First-principles data

Task: estimate the DFT (r2SCAN) result for a Zn atom (bonded to 4 O; 3.80 Å from the defect) at an O vacancy holding one H (charge -1; as H on metal; the missing O was bonded to 3 Ga; nearest metals Ga at 1.8 Å, Ga at 1.8 Å, Ga at 2.5 Å, Ga at 3.4 Å and Ga at 3.7 Å) in a-GaZnO (Ga:Zn = 5:1) (remark: such values missed their lab check; a learned potential made the glass; metals trap two of the electrons).
Answer: ⁶⁷Zn NMR quadrupolar coupling parameter C_Q 48.9 MHz and quadrupolar asymmetry parameter η_Q 0.33

Task: estimate the LAK on r²SCAN geometries result for a Zn atom (bonded to 3 O; to 4 O without the defect; 2.57 Å from the defect) at an O vacancy with one H 2.8 Å away (charge -1; as H on metal; the missing O was bonded to 2 Ga and 1 Zn; the metals nearest to the vacant site are Ga at 1.5 Å, Ga at 1.5 Å, Zn at 2.6 Å, Ga at 3.5 Å and Zn at 3.5 Å) in a-GaZnO (Ga:Zn = 2:1) (remark: such values missed their lab check; a learned potential made the glass; metals trap two of the electrons).
Answer: ⁶⁷Zn NMR quadrupolar coupling parameter C_Q 52.3 MHz

Task: estimate the LAK on r²SCAN geometries result for a Zn atom (bonded to 5 O; to 4 O without the defect; 3.40 Å from the defect) at an O vacancy (charge +2; the missing O was bonded to 2 In and 2 Zn; nearest metals In at 2.2 Å, Zn at 2.2 Å, In at 2.3 Å, Zn at 2.8 Å and Zn at 3.4 Å) in a-InZnO (In:Zn = 1:2) (remark: such values missed their lab check; a learned potential made the glass).
Answer: ⁶⁷Zn NMR quadrupolar coupling parameter C_Q 32.2 MHz

Task: estimate the HSE06 on r²SCAN geometries result for a Zn atom (bonded to 4 O; 3.10 Å from the defect) at an O vacancy (charge 0; the missing O was bonded to 2 Ga and 1 Zn; nearest metals Ga at 1.3 Å, Ga at 1.5 Å, Zn at 2.6 Å, Zn at 3.1 Å and Zn at 3.1 Å) in amorphous Ga-Zn oxide (Ga:Zn = 1:5) (remark: such values missed their lab check; a learned potential made the glass).
Answer: ⁶⁷Zn NMR quadrupolar coupling parameter C_Q 11.4 MHz

Task: estimate the DFT (r2SCAN) result for a Zn atom (neighbours O at 1.96, 2.03, 2.05 and 2.25 Å; H at 1.77 Å; nearest metal In at 2.95 Å; 1.77 Å from the defect) at an O vacancy holding one H (charge -1; as H on metal; the missing O was bonded to 2 In, 1 Ga and 1 Zn; nearest metals In at 1.8 Å, Zn at 1.9 Å, Ga at 2.3 Å, In at 2.6 Å and Zn at 3.0 Å) in am-InGaZnO4 (remark: such values missed their lab check; a learned potential made the glass; it may ionize in a larger cell; metals trap two of the electrons, and in HSE06 such forms are almost never as stable as charge +1).
Answer: ⁶⁷Zn NMR quadrupolar coupling parameter C_Q -11.7 MHz and quadrupolar asymmetry parameter η_Q 0.61

Q: What does HSE06 on r²SCAN geometries give for a Zn atom (bonded to 4 O; 3.19 Å from the defect) at an O vacancy with one H 4.4 Å away (charge -1; as H on metal; the missing O was bonded to 2 In and 2 Zn; the metals nearest to the vacant site are In at 1.8 Å, In at 2.0 Å, Zn at 2.2 Å, Zn at 3.2 Å and In at 3.5 Å) in a-InZnO (In:Zn = 2:1) (remark: such values missed their lab check; a learned potential made the glass; the structure isn't a minimum in HSE06; it may ionize in a larger cell; metals trap two of the electrons, and in HSE06 such forms are almost never as stable as charge +1)?
A: The ⁶⁷Zn NMR quadrupolar coupling parameter C_Q is 8.5 MHz.

Q: What does DFT (r2SCAN) give for a Zn atom (bonded to 4 O; 3.73 Å from the defect) (the lower in coupling of 2 such) at an O vacancy (charge 0; the missing O was bonded to 1 In, 1 Ga and 2 Zn; nearest metals Zn at 1.6 Å, Zn at 1.7 Å, In at 2.2 Å, Ga at 2.4 Å and Zn at 2.8 Å) in amorphous oxide with a metal composition of In:Ga:Zn = 1:3:6 (remark: such values missed their lab check; a learned potential made the glass)?
A: The ⁶⁷Zn NMR quadrupolar coupling parameter C_Q is 19.9 MHz and the quadrupolar asymmetry parameter η_Q is 0.48.

Q: What does r²SCAN with semicore states give for a Zn atom (bonded to 4 O at 1.87 to 2.04 Å) (the lower in coupling of 2 such) in amorphous oxide with a metal composition of In:Ga:Zn = 2:1:3 (defect-free, quenched sample 7) (remark: such values missed their lab check; a learned potential made the glass)?
A: The ⁶⁷Zn NMR quadrupolar coupling parameter C_Q is -27.9 MHz.

Task: estimate the HSE06 on r²SCAN geometries result for a Zn atom (neighbours O at 1.89 and 1.98 Å; H at 1.66 and 1.80 Å; nearest metal Zn at 2.72 Å; 1.66 Å from the defect) at an O vacancy holding two H (charge 0; as two H on metals; the missing O was bonded to 4 Zn; nearest metals Zn at 1.7 Å, Zn at 2.0 Å, Zn at 2.1 Å, Zn at 2.6 Å and In at 3.1 Å) in amorphous In-Zn oxide (In:Zn = 1:5) (remark: such values missed their lab check; a learned potential made the glass).
Answer: ⁶⁷Zn NMR quadrupolar coupling parameter C_Q -27.9 MHz and quadrupolar asymmetry parameter η_Q 0.86

Q: What does LAK on r²SCAN geometries give for a Zn atom (bonded to 4 O; 3.46 Å from the defect) at an O vacancy (charge 0; the missing O was bonded to 3 Ga; nearest metals Ga at 1.5 Å, Ga at 1.6 Å, Ga at 2.6 Å, Ga at 3.5 Å and Zn at 3.5 Å) in amorphous oxide with a metal composition of In:Ga:Zn = 1:4:1 (remark: such values missed their lab check; a learned potential made the glass)?
A: The ⁶⁷Zn NMR quadrupolar coupling parameter C_Q is 38.7 MHz.

Q: What does DFT (r2SCAN) give for a Zn atom (bonded to 4 O; 3.58 Å from the defect) at interstitial H (charge -1; as a hydroxyl; nearest metals Zn at 2.5 Å, Zn at 2.7 Å, Zn at 2.8 Å, Zn at 2.8 Å and Ga at 3.0 Å) in amorphous oxide with a metal composition of In:Ga:Zn = 1:1:4 (remark: such values missed their lab check; a learned potential made the glass; metals trap two of the electrons, and in HSE06 such forms are almost never as stable as charge +1)?
A: The ⁶⁷Zn NMR quadrupolar coupling parameter C_Q is 23.3 MHz and the quadrupolar asymmetry parameter η_Q is 0.63.

Q: What does r²SCAN with semicore states give for a Zn atom (bonded to 4 O at 1.93 to 2.01 Å) in amorphous Ga-Zn oxide (Ga:Zn = 1:2) (defect-free, quenched sample 6) (remark: such values missed their lab check; a learned potential made the glass)?
A: The ⁶⁷Zn NMR quadrupolar coupling parameter C_Q is 7.4 MHz.